| Crystal | Symmetry | Method | Remark | Energy of mixing ΔE_mix (reference states: SrTiO₃ and SrHfO₃, both in space group I4/mcm) [meV per atom] |
|---|---|---|---|---|
| Sr₂HfTiO₆ | I4/m, #87 | DFT-LDA | doubtful: it includes the strain energy of another functional's geometry | 10.10 |